## ordered Sn$_{0.5}$Ge$_{0.5}$Se$_{0.5}$Te$_{0.5}$ [R3m, no. 160], (11$\bar{2}$0)-oriented surface, 8.4 Å film
HSE06@PBE results
E$_{vac}$ − E$_{CBM}$: 3.8 eV

## silica [I$\bar{4}$, no. 82], (1 1 0)-oriented surface, 12.5 Å film
PBE+D3 results
E$_{vac}$ − E$_{VBM}$: 8.1 eV
lab value: SiO2 (amorphous): ionisation energy 9.4 eV